We ran PBEsol on Sc2ZnAl (P4/mmm) and found that its E_form is -0.44 eV per atom. We ran r²SCAN+D3(BJ) on a (001) slab of aragonite (CCaO₃) (4.0 Å thick) and found that its ionization potential is 5.72 eV. When the (110) BeMgSe₂ surface (I4̄2d, tetragonal) (8.0 Å thick) is calculated with LDA, the electron affinity (EA) is 3.32 eV. When CuAg3Sb4 (Cm) is calculated with HSE06 (remark: doubtful: it includes the strain energy of another functional's geometry), the energy relative to the composition-weighted average of AgSb and CuSb in their Cmcm forms is 12.24 meV/atom.